Simulation summary

Ca-doped zincblende AlN (6.25% cation substitution) with charge-compensating vacancies on 2.08% of the N sites, stress-free, one quasi-random Al45Ca3N47 cell | DFT (PBEsol) (remark: not checked against measurements) | relative energy with respect to the wurtzite phase: 54.3 meV per formula unit
rock-salt AlN co-doped with 25 at.% Mg and 25 at.% Zr (cation basis), stress-free, one quasi-random Al24Mg12Zr12N48 cell | DFT (r2SCAN) (remark: the same calculation in r2SCAN+rVV10 missed its lab check) | relative energy with respect to the wurtzite phase: 25.7 meV per formula unit
Al0.75Sc0.25N with 8.33% of anion sites occupied by As, in the layered hexagonal form held flat, stress-free, one quasi-random Al36Sc12N44As4 cell | DFT-LDA (remark: not checked against measurements) | relative energy with respect to the wurtzite phase: 187.9 meV per formula unit
rock salt AlN with Be on 12.5% of the cation sites and Ge on 12.5% of the cation sites, stress-free, one quasi-random Al36Be6Ge6N48 cell | DFT (r2SCAN) (remark: the same calculation in r2SCAN+rVV10 missed its lab check) | relative energy with respect to the wurtzite phase: 469.9 meV per formula unit
rock salt GaN with Li on 4.17% of the cation sites and Si on 8.33% of the cation sites, stress-free, one quasi-random Ga42Si4Li2N48 cell | DFT-LDA (remark: the same calculation in r2SCAN+rVV10 missed its lab check) | relative energy with respect to the wurtzite phase: 792.4 meV per formula unit
rock salt ZnO with S on 2.08% of the anion sites, stress-free, Zn48O47S cell | DFT-LDA (remark: the same calculation in r2SCAN+rVV10 missed its lab check) | relative energy with respect to the wurtzite phase: 234.7 meV per formula unit
lithium and gallium co-doped zinc blende ZnO, 16.7 at.% Li and 16.7 at.% Ga on the cation sublattice, stress-free, one quasi-random Zn32Li8Ga8O48 cell | DFT-LDA (remark: not checked against measurements) | relative energy with respect to the wurtzite phase: -5.3 meV per formula unit
strontium and silicon co-doped AlN, hexagonal BN-like polymorph with planarity enforced, 4.17% and 4.17% of cation sites respectively, stress-free, one quasi-random Al44Sr2Si2N48 cell | r²SCAN+rVV10 (remark: not checked against measurements) | relative energy with respect to the wurtzite phase: 285.5 meV per formula unit
ZB Al0.67Sc0.33N:Si,C (8.33% of cations replaced by Si, 8.33% of anions by C), stress-free, one quasi-random Al28Sc16Si4C4N44 cell | DFT (r2SCAN) (remark: not checked against measurements) | relative energy with respect to the wurtzite phase: 102.6 meV per formula unit
zinc blende AlN with Ga on 8.33% of the cation sites and La on 8.33% of the cation sites, stress-free, one quasi-random Al40Ga4La4N48 cell | r²SCAN+rVV10 (remark: not checked against measurements) | relative energy with respect to the wurtzite phase: 45.0 meV per formula unit
rock salt ZnO with In on 8.33% of the cation sites and compensating vacancies on 4.17% of the cation sites, stress-free, one quasi-random Zn42In4O48 cell | DFT (r2SCAN) (remark: the same calculation in r2SCAN+rVV10 missed its lab check) | relative energy with respect to the wurtzite phase: 127.1 meV per formula unit
layered hexagonal Zn0.67Mg0.33O doped with 4.17 cat% Sr, held flat, stress-free, one quasi-random Zn30Mg16Sr2O48 cell | DFT (PBEsol) (remark: not checked against measurements) | relative energy with respect to the wurtzite phase: 64.4 meV per formula unit
layered hexagonal BeO doped with 50 cat% Mg, held flat, stress-free, one quasi-random Be24Mg24O48 cell | DFT (r2SCAN) (remark: not checked against measurements) | relative energy with respect to the wurtzite phase: 152.7 meV per formula unit